N₂* dissociation to 2 N* on Rh(111) pre-covered with 11.9 F atoms/nm², 1.01 nm² surface supercell by r²SCAN+rVV10//rev-vdW-DF2 (remark: not checked against measurements; the slab's lower magnetic state isn't used) => reaction energy E_rxn, non-interacting separate adsorbates 1.43 eV
non-crystalline SiO₂ with 4.1 surface OH groups per square nanometer, reaction Ru(dmbd)(CO)3 → Ru(dmbd)(CO)2* + CO (Ru(dmbd)(CO)3 = tricarbonyl(2,3-dimethylbutadiene)ruthenium) at a full inhibitor layer of butylphosphonic acid (bound by BuPO3H2 + OH* → PC4H10O3* + H2O; 3.4 per nm²), less one molecule per cell,, 1.45 nm² surface unit cell by HSE06-D3(BJ)//r²SCAN+rVV10 (remark: not checked against measurements; from a constrained structure, not a true saddle; one patch of a glass that a learned potential made; the constraint may raise the top; the slab has a lower form; the true top may be higher) => transition-state energy referenced to the reactants at infinite separation 2.09 eV, barrier height measured from the adsorbed state 2.94 eV
diamond-cubic Ge (Fd-3m), Co on Ge's site, in its lowest form at each charge by DD-r²SCAN => (1-/2-) CTL above the VBM 0.32 eV, pressure coefficient of the energy separation from the VBM up to the (-1/-2) level 19 meV/GPa, rate of change with pressure of EC − ET for the (-1/-2) level 29 meV/GPa; vs lab value: Ge (Fd-3m): defect level above the valence band 0.25 eV (for Co, double acceptor, first ionization level)
aqueous [PdCl2(H2O)2], square planar, singlet by ωB97M-V/SMD//B3LYP-D4 with no outer waters => WBO(Pd–Cl) 0.55, Pd–OH2 Wiberg bond index 0.23